Crystal	Symmetry	Theory	Volume [Å³ per atom]
Zr4AuGa3	Pmm2	DFT-r2SCAN	19.7
Cr2Mn4Ga3N3	C2/c	DFT-r2SCAN	12.0